Simulation summary

r²SCAN+rVV10 with HSE06 band edges run on cubic InSb(110) covered by monoclinic V2O5(001) finished: hole barrier from V2O5 into InSb = -2.58 eV, electron barrier from InSb into V2O5 = 0.17 eV